First-principles data

At the r²SCAN level, a Ge dangling bond (backed by two O and one Ge) with added F near the interface of GeO2 on Ge(001) (model 2) (1.2 Å into the a-GeO2 from interface 1) (remark: one site in one model; shallow levels aren't counted; a lower structure may be missing) shows a stable charge across the gap of Ge of 0.00 e. According to HISS, a Si dangling bond (backed by two O and one Ge) with added H near the interface of SiO2 on Ge(001) (1.1 Å into the a-SiO2 from interface 2) (remark: one site in one model; shallow levels aren't counted; a lower structure may be missing) has a stable charge across the gap of Ge of 0.00 e. At the HSE06 level, a near-interface Ge2O≡Ge• center with added Cl in Al2O3/Ge(001) (interface 1 (Al2O3 on the upper Ge(001) face), 0.8 Å into the Ge) (remark: one site in one model; shallow levels aren't counted; a lower structure may be missing) shows a stable charge across the gap of Ge of 0.00 e.